DFT results

With LDA on r²SCAN+rVV10 geometries, we obtain for an unsupported 8-cation-layer (101) slab cleaved from ferroelectric o-ZrO2 (Pca21) (polar axis along c, under +3% biaxial strain, clean surfaces) (remark: not checked against measurements; includes the effect of the field from its faces' net charge; it may have no barrier to the lower form; only metastable) an excess energy per surface area (mean of both faces, relative to the equally strained crystal) of 1.691 J/m² and an energy relative to the bulk monoclinic (P21/c) phase without strain of 658.9 meV per cation. Calculations on a free-standing (100) film of 3 cation layers cut from polar orthorhombic (Pca21) Hf0.5Zr0.5O2 (polar axis c, Hf and Zr in alternate planes, bare, faces named by its polarization as cut) with LDA on r²SCAN+rVV10 geometries (remark: not checked against measurements; the film left that phase as it relaxed, and what it became depends on the search) yield an excess energy per surface area (mean of both faces, relative to the crystal) of 1.714 J/m², an energy relative to the bulk monoclinic (P21/c) phase of 952.5 meV per cation and a vacuum level at the polarization's positive face minus that at its negative face of 0.00 eV. With r²SCAN+rVV10, we obtain for an unsupported (101) thin film of polar orthorhombic HfO2 (space group Pmn21) with a thickness of 6 metal-atom layers (indexed on a 3.4 × 5.1 × 3.8 Å cell, with 1 × (OH⁻ added on the positive face and H⁺ added on the negative face) per 26 Å² cell, faces named by its polarization as cut) (remark: not checked against measurements; the film left that phase as it relaxed, and what it became depends on the search) an excess energy per surface area (mean of both faces, relative to the crystal and free H2O at 0 K) of 1.544 J/m² and an energy relative to the bulk monoclinic (P21/c) phase and free H2O at 0 K of 529.8 meV per cation.